Compound & Space group & Case & Theory & Remark & Result \\
\hline
ordered Sc$_{0.2}$In$_{0.4}$Al$_{0.4}$N & R3m & R3m chemical order, 40% hetero-pairs & DFT (PBEsol) & - & energy difference ΔE with respect to the R3m arrangement having 20% dissimilar-atom pairs -8.579 meV atom⁻¹ \\
RbYIn$_2$Cl$_6$ & R3 & - & WC & doubtful: it includes the strain energy of another functional's geometry & formation energy -1.66 eV/atom \\
PtSnSe$_3$ & C2/m & using the PdSnSe$_3$ cell parameters & rev-vdW-DF2 & - & computed bandgap 0.52 eV \\
RbAgSiF$_6$ & P312 & - & r2SCAN meta-GGA & - & arithmetic mean of the Voigt and Reuss shear moduli 7.32 GPa; aggregate Young's modulus Y (VRH) 20.24 GPa; elastic modulus C$_{11}$ 57.96 GPa; elastic modulus C$_{12}$ 49.95 GPa; elastic modulus C$_{13}$ 17.72 GPa \\